Calculated properties

When the Ni_5 cluster on the clean wurtzite ZnO(10-10) surface (most stable cluster geometry obtained, surface reaction not included) is calculated with DFT (PBEsol) (remark: the same calculation in r2SCAN+rVV10 missed its lab check; rests on an intact structure that is metastable against reacting with the surface), the E_frag (3 + 2 atoms, fragments adsorbed) is 1.67 eV.